We ran DFT-r2SCAN on a Ge monovacancy in the vicinity of the Si0.75Ge0.25(110)/SiO2 interface with Si0.75Ge0.25 epitaxially strained to Si (2.8 Å deep in Si0.75Ge0.25, measured from interface 1, 4-fold coordinated by Si) (remark: one site in one model; includes a wider rearrangement of the stack; not converged with the cell's size; the same calculation in HSE06 missed its lab check) and found that its (0/-1) charge transition level above the VBM of Si0.75Ge0.25 is 0.25 eV.
We ran HISS on a Si vacancy near the interface of pseudomorphic Si on Si0.75Ge0.25(001) (7.6 Å into the Si0.75Ge0.25 from interface 1, at a site bonded to 1 Ge + 3 Si) (remark: one site in one model; one charge is only metastable; the same calculation in HSE06 missed its lab check) and found that its (+2/+1) charge transition level above the VBM of Si0.75Ge0.25 is -0.04 eV and its (-1/-2) charge transition level above the VBM of Si0.75Ge0.25 is 1.33 eV.